An O atom (bonded to 3 In and 1 Zn; 3.74 Å from the defect) at interstitial H (charge -1; as H on metal; nearest metals In at 1.8 Å, Zn at 2.0 Å, Ga at 2.9 Å, Ga at 3.0 Å and Ga at 3.2 Å) in amorphous InGaZnO4 was studied in r²SCAN (remark: not checked against measurements; a learned potential made the glass; usually not the lowest form at this charge; includes a lasting rearrangement of the glass; without the cell's charged background, about 0.2 eV higher per unit of positive charge; with the core hole its sign may differ), where its initial-state O 1s binding-energy shift (relative to its element's mean in the defect-free film) equals 0.01 eV and its initial-state O 1s binding-energy shift (relative to the same atom without the defect) equals 0.14 eV.